Calculated properties

Formula  Space group  System  Theory  Remark  Result
Ti$_2$V$_4$MoWSi$_4$  No. 8  -  r2SCAN  -  mean atomic volume 14 Å³ per atom
Cu₂HgSnSeS₃  No. 8  -  r2SCAN  -  theoretical density 5.825 g cm⁻³; mean nearest-neighbour distance 2.369 Å; unit-cell edge length a 7.998 Å; b lattice parameter 8.000 Å; lattice constant c 6.811 Å; conventional-cell β 125.6 °
Sc$_5$Rh$_2$Au  No. 69  neutral scandium on the rhodium site, supercell size: 32 atoms, reference: pure elements  HSE06  doubtful: it includes the strain energy of another functional's geometry  ΔE$_f$ 4.2 eV
Ni$_2$AgCuAl$_4$  No. 25  -  r2SCAN  -  mean atomic volume 13 Å³ per atom
WMn$_2$Ga  No. 123  -  PBEsol  -  mean atomic volume 13 Å³ per atom
MgFeAlO$_4$  No. 74  neutral iron on the magnesium site, cell size N$_{atoms}$ = 28  r2SCAN  doubtful: the moment doesn't fit the electron count, so bands are partly filled on this k-mesh  net spin magnetic moment per cell 4.198 Bohr magnetons; maximum local spin moment 4.031 Bohr magnetons
Ba$_6$IrO$_2$  No. 12  -  r2SCAN  -  unit-cell edge length a 15.05 Å; b lattice parameter 4.425 Å; lattice constant c 12.30 Å; theoretical density 4.286 g cm⁻³; mean nearest-neighbour distance 2.660 Å; conventional-cell β 97.53 °
Ba3Sc2O7  I4/mmm  neutral Li interstitial, 60-atom cell  r2SCAN  -  largest displacement of a host atom 0.370 Å
La$_3$AgAl$_3$Ge$_2$  No. 157  -  HSE03  -  near-Fermi-level density of states (DOS, window half-width ≈ 0.4 eV) 0.383 states/eV per atom
BaAu$_2$SiSe$_4$ (001) surface  No. 23  12.4 Å slab  HSE06  -  calculated bandgap energy 2.2 eV
In5Al3P7Sb  Pm  N substituting for P (site 7 of 7), 1 in 14  PBEsol  -  calculated energy separation between the highest filled and lowest empty states 0.000 eV
SrPtAuSn$_2$  -  (100)-oriented film, slab thickness of about 9 Å, indexed in the ordered cell, Sn atoms nearest the surface replaced with Ge  PBEsol  -  E$_{vac}$ − E$_F$ 4.0 eV
MnCu$_4$In (10$\bar{1}$0) surface  No. 186  8.4 Å slab  HSE06  doubtful: it includes the strain energy of another functional's geometry  surface energy γ 1.3 J/m2
Hf2PSe  R3m  (11-20) surface, 5.4 Å film  r2SCAN  -  surface energy γ 1.2 J/m2
HfNb$_3$C$_2$N$_2$  No. 8  -  PET-MAD-S 1.6 (machine-learned potential)  -  mean atomic volume 11 Å³ per atom
Zr$_2$Al$_2$Si$_2$C$_5$  No. 166  substitutional boron on the carbon site (4-fold site), site fraction 1/15  PBEsol  -  substitution energy 1.6 eV
LaRhGa (100) surface  No. 129  6.4 Å slab  mBEEF  -  near-Fermi-level density of states (DOS, window half-width ≈ 0.2 eV) 0.681 states/eV per atom
CaRhBi$_2$  No. 129  -  MACE-MPA-0 (machine-learned potential)  -  bulk modulus B 40 GPa
MnCr2Se4  P-1  neutral Se interstitial, 28-atom cell, from the pure elements  AM05  doubtful: it includes the strain energy of another functional's geometry  ΔE$_f$ 2.7 eV
In$_3$SbTe$_2$ (100) surface  No. 71  6.5 Å slab  r2SCAN+SOC  -  calculated bandgap energy 0.0 eV
Ba2ScBiO2Te3  Cm  -  SevenNet-0 (machine-learned potential)  -  bulk modulus B 28 GPa
Hf$_2$ZrNbN$_4$ (11$\bar{2}$0) surface  No. 187  6.2 Å slab  r2SCAN+SOC  doubtful: the average over energy may be far from the value at the Fermi level itself, and can even change the other way  near-Fermi-level density of states (DOS, window half-width ≈ 0.2 eV) 0.368 states/eV per atom
YCuS2  Pnma  (100) surface, 19.9 Å film  HSE06  -  calculated smallest valence-to-conduction band gap at the same k-point 2.820 eV
Ni$_5$SiSe$_2$  No. 139  free-standing 2D crystal, 3 ML  r2SCAN  -  E$_{vac}$ − E$_F$ 4.8 eV
Sc$_2$WBiO$_8$  No. 65  substitutional sulfur on the oxygen site (next to 2 Sc and 1 W), site fraction 1/16  HSE06  -  substitution energy 4.0 eV
SrRuCoO6  P312  neutral O vacancy, 27-atom cell  TM  -  net spin magnetic moment per cell 5 Bohr magnetons; maximum local spin moment 1.141 Bohr magnetons
Zr$_2$AgAl  No. 123  substitutional thallium on the aluminum site, site fraction 1/8  vdW-DF-cx  doubtful: it includes the strain energy of another functional's geometry  substitution energy 1.0 eV
Hf$_5$CN$_4$ (110) surface  No. 12  9.1 Å slab  LDA  -  calculated bandgap energy 0.0 eV
Sc6InS4  P21/m  neutral Sc vacancy (6-fold site), 44-atom cell, from the pure elements  HSE06  doubtful: it includes the strain energy of another functional's geometry  ΔE$_f$ 1.1 eV
CoNiB  Fdd2  (010) surface, 9.2 Å film  PBEsol  -  mean nearest-neighbour distance 1.934 Å; film thickness measured between the outermost atomic centers 7.958 Å; separation of the closest pair of atoms 1.890 Å
CaMgAgGaSe$_4$  No. 82  -  PBEsol  -  static dielectric constant ε$_0$ 9
HfWS$_4$  No. 4  -  PBEsol  -  bulk modulus B 87 GPa